Computed values

formula & space group & method & magnetization M [μB per atom] \\
\hline
ThTaO3(BO3) & Cmcm & r2SCAN & 0.00 \\
CoKS2 & R-3m, rhombohedral & PBE & 0.00 \\
FIMnO3 & Pnma, orthorhombic & r2SCAN & 0.00 \\
F10H5P3 & P1, triclinic & r²SCAN+D4 & 0.00 \\